Simulation summary

formula  system  method  net spin moment of the cell [μB]  largest spin moment on one atom [μB]
stishovite (silica)  neutral Si monovacancy (VSi), 24-atom cell  mBJ  4  0.611